monoclinic intermetallic Sr2Al [C2/m, monoclinic] by DFT-r2SCAN → PDOS(EF) of strontium 4d orbitals per eV per atom of Sr 0.46, PDOS(EF) of aluminum 3p orbitals per eV per atom of Al 0.37
monoclinic intermetallic Sr8CuIn2 [C2/m, monoclinic] by DFT-r2SCAN → PDOS(EF) of strontium 4d orbitals per eV per atom of Sr 0.49, PDOS(EF) of copper 3d orbitals per eV per atom of Cu 0.026, PDOS(EF) of indium 5s orbitals per eV per atom of In 0.011, PDOS(EF) of indium 5p orbitals per eV per atom of In 0.62
triclinic Ag4MnCl7 (silver manganese chloride) [P1, triclinic] by r²SCAN+U → PDOS(EF) of silver 4d orbitals per eV per atom of Ag 0.56, PDOS(EF) of manganese 3d orbitals per eV per atom of Mn 0.29, PDOS(EF) of chlorine 3p orbitals per eV per atom of Cl 0.44